Computed values

When a single Ag adatom on Rh(111) is calculated with RPBE (remark: the same calculation in r2SCAN+rVV10 missed its lab check on metal adatoms), the atomic adsorption energy with respect to the isolated atom (negative means binding) is -1.967 eV. When an individual Ge atom on the (100) surface of Pt is calculated with RPBE (remark: not checked against measurements), the atomic adsorption energy with respect to the isolated atom (negative means binding) is -5.614 eV. When a single Ag adatom on graphene under 3% of biaxial tension is calculated with r2SCAN+rVV10 (remark: this method missed its lab check on metal adatoms), the atomic adsorption energy with respect to the isolated atom (negative means binding) is -0.289 eV. When a single Co adatom on Cu(111) with Mn in a quarter of its top layer is calculated with DFT-PBEsol (remark: the same calculation in r2SCAN+rVV10 missed its lab check on metal adatoms; the added element's arrangement is assumed), the atomic adsorption energy with respect to the isolated atom (negative means binding) is -3.758 eV. We ran r2SCAN+rVV10 on an adsorbed Co monomer on compressively strained Au(111) (3%, biaxial) (remark: this method missed its lab check on metal adatoms) and found that its atomic adsorption energy with respect to the isolated atom (negative means binding) is -3.062 eV. When a single Sb adatom on Ni(100) is calculated with r2SCAN+rVV10 (remark: not checked against measurements), the atomic adsorption energy with respect to the isolated atom (negative means binding) is -4.775 eV. We ran DFT-PBEsol on a single W adatom on Al(111) with Ag in a quarter of its top layer (remark: the same calculation in r2SCAN+rVV10 missed its lab check on metal adatoms; the adatom is metastable, as it's lower once it enters or rearranges the surface; functionals disagree on its spin; the added element's arrangement is assumed) and found that its atomic adsorption energy with respect to the isolated atom (negative means binding) is -3.997 eV. When an isolated Ni adatom on Ir(111) under 3% biaxial tensile strain is calculated with r2SCAN+rVV10 (remark: this method missed its lab check on metal adatoms; the program warned about an electronic state), the atomic adsorption energy with respect to the isolated atom (negative means binding) is -4.311 eV. We ran r2SCAN+rVV10 on a single Co adatom on a coherently strained Nb bilayer on a substrate of Ta(110) (remark: this method missed its lab check on metal adatoms; functionals disagree on its spin; the added element's arrangement is assumed) and found that its atomic adsorption energy with respect to the isolated atom (negative means binding) is -4.094 eV. When an isolated Ag adatom on 2 ML of pseudomorphic Ag on Mo(110) is calculated with DFT-PBEsol (remark: the same calculation in r2SCAN+rVV10 missed its lab check on metal adatoms; the added element's arrangement is assumed), the atomic adsorption energy with respect to the isolated atom (negative means binding) is -2.552 eV. When a single Au adatom on W(100) is calculated with DFT-PBEsol (remark: the same calculation in r2SCAN+rVV10 missed its lab check on metal adatoms), the atomic adsorption energy with respect to the isolated atom (negative means binding) is -4.567 eV. When a single Pt adatom on monolayer h-BN under 1.5% of biaxial tension is calculated with rev-vdW-DF2 (remark: the same calculation in r2SCAN+rVV10 missed its lab check on metal adatoms), the atomic adsorption energy with respect to the isolated atom (negative means binding) is -1.903 eV. We ran r2SCAN+rVV10 on a single bismuth adatom on the bare NiSi(010) surface indexed in the Pnma setting with b as the smallest lattice parameter (remark: this method missed its lab check on metal adatoms; the thin slab distorts; the surface is metastable, as it has a lower form) and found that its atomic adsorption energy with respect to the isolated atom (negative means binding) is -3.467 eV.